Computed values

crystal & space group & system & theory & remark & result \\
\hline
Na2LiP & P63/mmc & - & DFT-PBEsol & - & hole mass (harmonic mean over directions) 0.489 m_e; shear modulus (Hill average) 22.78 GPa; Young's modulus (Hill average) 54.65 GPa; elastic constant C11 67.24 GPa; elastic constant C12 16.91 GPa \\
Ba$_{2}$CaO$_{9}$SrTa$_{2}$ & P-3m1 & - & DFT (r2SCAN) & doubtful: the cell and its end members may not have kept one structure & energy of mixing from Ba3CaTa2O9 and Sr3CaTa2O9 in the P-3m1 structure -4.504 meV/atom \\
2Ha-tantalum diselenide & - & +1.12% shear strain between [1-100] and [0001] & rev-vdW-DF2 & - & density of states within about 0.2 eV of the Fermi level 0.832 states/eV per atom; energy relative to the unstrained cell 0.066 meV/atom; shear stress 0.086 GPa \\
MgZnPbSnS4 & P2/m & +1.2% uniaxial strain along [010] & CHGNet 0.3.0 (machine-learned potential) & without LO-TO splitting & top optical phonon 259 cm-1 \\
GaLaNi & P4/nmm & - & WC & - & density of states within about 0.2 eV of the Fermi level 0.654 states/eV per atom \\
Br$_{6}$CaMgTl$_{2}$ & R-3 & - & DFT (r2SCAN) & - & elastic constant C33 30.72 GPa; elastic constant C44 5.68 GPa; highest zone-centre vibration of the computed cell 226.2 cm⁻¹; Poisson's ratio (Hill average) 0.397; longitudinal speed of sound in a polycrystal 2.525 km/s; transverse speed of sound in a polycrystal 1.043 km/s \\
PRu$_{2}$Zn & P4/mmm & - & PET-MAD-S 1.6 (machine-learned potential) & - & bulk modulus 204 GPa \\
GeRhSc & P-62m & on the lattice of ScCuGe & DFT (r2SCAN) & - & density of states within about 0.2 eV of the Fermi level 0.362 states/eV per atom \\
AgBaMg & P-6m2 & - & DFT-PBEsol & - & resistivity times mean free path, ρλ (mean over directions) 16.78 10⁻¹⁶ Ω m²; resistivity times mean free path, ρλ (in the basal plane) 14.68 10⁻¹⁶ Ω m²; resistivity times mean free path, ρλ (along c) 23.52 10⁻¹⁶ Ω m²; Poisson's ratio (Hill average) 0.365; longitudinal speed of sound in a polycrystal 2.799 km/s; transverse speed of sound in a polycrystal 1.292 km/s \\
Pd5Cd & Cmmm & - & DFT-PBEsol & - & energy of formation -0.18 eV/atom \\
NNbO$_{2}$Sr & P4mm & - & DFT (LDA) & - & energy of formation -2.64 eV/atom \\
stannite Cu2CdGeSe4 & I-42m & +1.6% uniaxial strain along [100] & HSE12s & - & volume 23.5 Å³/atom \\
AsBa$_{3}$Br$_{3}$P$_{2}$Sr$_{3}$ & Cm & - & DFT (r2SCAN) & - & volume 35.2 Å³/atom \\
Al$_{3}$Ga$_{2}$N$_{3}$P$_{2}$ & R3m & - & rVV10 & doubtful: it includes the strain energy of another functional's geometry & energy of formation -0.61 eV/atom \\
CN$_{3}$V$_{2}$Zr$_{2}$ & Cmmm & - & optPBE-vdW & - & computed band gap 0.00 eV \\
AgAlNi$_{2}$O$_{4}$ & I-42m & +1.2% biaxial strain in the (110) plane & DFT-PBEsol & - & net moment 0.50 μB/atom \\
AgW$_{5}$ & Cmmm & - & BEEF-vdW & - & energy of formation 0.48 eV/atom \\
AlCuPd$_{2}$ & Fm-3m & - & DFT (r2SCAN) & - & volume 13.6 Å³/atom \\
Mg$_{2}$PbPtSr & I4mm & - & DFT (r2SCAN) & - & volume 25.3 Å³/atom \\
GaTa$_{3}$ & Pm-3n & - & HISS & - & volume 17.1 Å³/atom \\
BaAgI2Br & C2 & - & PET-OMat-S (machine-learned potential) & - & energy of formation -1.37 eV/atom \\
MgN$_{2}$SrZn & I4mm & - & MACE-MPA-0 (machine-learned potential) & - & volume 16.3 Å³/atom \\
BaRh & P6$_{3}$/mmc & - & MACE-MPA-0 (machine-learned potential) & - & bulk modulus 41 GPa \\
AsLiNaRb & R3m & - & DFT (r2SCAN) & doubtful: the gap is so narrow that the bands may be inverted & mean electron mass 0.13 m_e \\